DFT results

- Pd6Fe [R-3m]: r²SCAN formation energy -0.03 eV/atom
- ZrCuCsSe3 [Cmcm]: r²SCAN formation energy -1.34 eV/atom
- silver bismuth ditelluride [R-3m]: r2SCAN+rVV10 formation energy -0.18 eV/atom
- GaRuHf [P-62m]: r²SCAN formation energy -0.70 eV/atom
- Ac6P5 [C2/m]: r²SCAN formation energy -1.58 eV/atom
- Ti3HfN [Pm]: r²SCAN formation energy -0.83 eV/atom
- ordered Sc0.5Ga0.5N [Pna2_1]: r²SCAN formation energy -1.23 eV/atom
- Cr2B [Fddd]: r²SCAN formation energy -0.22 eV/atom
- ordered BeGeAs1.5P0.5 [C2]: r2SCAN+rVV10 formation energy -0.27 eV/atom
- In2Zn3Te6 [C2]: r2SCAN+rVV10 formation energy -0.48 eV/atom
- SnBi2Te4 [R-3m]: HSE06+D3 formation energy -0.28 eV/atom [lab value: formation enthalpy = -170.5 kJ/mol (298 K, EMF)]
- La2Te [I4/mmm]: r2SCAN+rVV10 formation energy -1.24 eV/atom
- RuTa4 [I4/m]: r²SCAN formation energy -0.26 eV/atom
- IrNiHf4 [F-43m]: r²SCAN formation energy -0.60 eV/atom
- Na3NbO4 [C2/m]: HSE formation energy -2.28 eV/atom
- Pd4Au3 [Immm]: GGA-PBEsol formation energy -0.07 eV/atom